When a loss peak (mostly the O-H stretch of weakly hydrogen-bonded OH bonded to Si; the lower in wavenumber of 2 such) in the infrared difference spectrum (after less before, reacting groups only, field normal to the surface, 20 cm-1 line width) of the step O-H* + Mo(NtBu)2(NMe2)2 → O-Mo(NtBu)2(NMe2)* + HNMe2 on OH-terminated α-cristobalite SiO2(101) with 4.9 single Si-OH groups per nm² (cell area 1.6 nm²) is calculated with r2SCAN+rVV10 (remark: such values missed their lab check in r2SCAN+rVV10; the product may have lower forms), the harm. freq. is 3697 cm⁻¹.